DFT results

PBEsol+U predicts that a (001)-oriented surface of CoVO4 (space group C2/m) (11.8 Å thick film) has a theoretical smallest direct gap of 1.016 eV.
HSE06 hybrid DFT gives a neutral H interstitial in Fe4CoNi3B4 (space group Amm2) (36-atom cell) a density of states within about 0.4 eV of the Fermi energy of 0.264 states/eV per atom, a spin polarization near the Fermi level of -27.18 %, a total spin magnetic moment of the cell of 36.64 μB and a largest atomic spin magnetic moment of 2.831 μB.
GGA-PBEsol predicts that the (11-20) surface of SrAg2Zn (space group R-3m) (6.8 Å film) has a work function φ of 3.6 eV.
r2SCAN meta-GGA predicts that a (001)-oriented surface of ZrMoSi (space group Pnma) (8.2 Å thick film) has a density of states within about 0.2 eV of the Fermi energy of 0.681 states/eV per atom.
SCAN+rVV10 predicts that the (001) surface of CuZrF6 (space group C2/m) (12.4 Å film) (remark: doubtful: it includes the strain energy of another functional's geometry) has a surface energy per unit area of 0.3 J/m^2.
v2-sregTM gives a (100)-oriented surface of TaFePt2 (space group I4/mmm) (5.7 Å thick film) a magnetization M of 0.6 μ_B/atom.
HSE06 hybrid DFT predicts that a (001)-oriented surface of Pt2Cu (space group I4/mmm) (11.2 Å thick film) has a density of states within about 0.2 eV of the Fermi energy of 0.789 states/eV per atom.
r²SCAN+rVV10 gives a gold-on-germanium substitution (Au_{Ge}) in Heusler MnCo2Ge (1/8 substitution) a substitution energy of 2.2 eV.
GGA-PBEsol gives a neutral Se vacancy (site 4 of 7) in CdZn6Se7 (space group R3m) (42-atom cell, from the pure elements) an E_f of 3.4 eV.
HSE06 hybrid DFT predicts that a (100)-oriented surface of CoTi2Si2 (space group P4/mbm) (5.9 Å thick film) has a work function φ of 4.1 eV.
PET-OMAD-S (machine-learned potential) gives Sn2PbCdTe4 (space group Cmmm) an enthalpy of formation of -0.3 eV atom⁻¹.
r2SCAN meta-GGA gives a neutral oxygen monovacancy (V_{O}) (4-fold site) in A-type Pm2O3 (simulation box of 30 atoms) a mean radial shift ⟨Δr⟩ of the defect's first neighbours (negative if inward) of 0.016 Å and a largest atomic shift in the host crystal of 0.063 Å.